Computed values

vdW-DF2 gives bis(cyclopentadienyl)ruthenium adsorbed on a bare Ti(0001) slab (undissociated, 0.84 molecules/nm²) (remark: partly dissociated, with a bond stretched by over 18%) a shortest adsorbate–surface Ru–Ti distance of 2.30 Å.